| Crystal | System | Theory | Remark | Result |
|---|---|---|---|---|
| interstitial O₂ in low-density a-InGaZnO₄ (5.24 g/cm³) | site beside a cavity, triplet O₂ when q = 0, metal-bonded through only one O, O–Zn bond length 2.40 Å | DFT-HSE06 | a learned potential made the glass; not checked against measurements, and a related check on crystals missed; one site in one model | transition level below conduction band (0/-2) 0.37 eV; transition level below conduction band (0/-1) 0.55 eV; transition level below conduction band (-1/-2) 0.20 eV |
| STHs (O-O peroxide defect, q = +2) in a-In-Ga-O (In/Ga = 1/2) | within a few Å of an O site at EV, initial d(O–Ga) = 1.85, 1.89, 1.92 Å | DFT-HSE06 | a learned potential made the glass; not checked against measurements, and a related check on crystals missed; one site in one model | transition level below conduction band (+2/0) 1.76 eV; transition level above valence band (+2/0) 1.20 eV |